Crystal; System; Method; Remark; Electron work function [eV]
HfMoS4; 2D sheet, +0.75% biaxial strain in its plane; PBEsol; -; 6.18
MoReTe4; 2D sheet; BLYP; -; 4.11
C; 2D sheet; PBEsol; doubtful; 4.31
Sb2TaNbS8; sheet, -1% biaxial strain in its plane; HSE06+D3(BJ)-ATM; doubtful; 5.58
GeBiSbTe4; sheet, +4.8% biaxial strain in its plane; PBE; doubtful; 5.47
FeClBr; 2D sheet; PBE; doubtful; 4.98
CeOTe; sheet; PW91; doubtful; 5.32
VS2; 2D sheet; HSE06; doubtful: this k-mesh is coarse for a metal; 5.32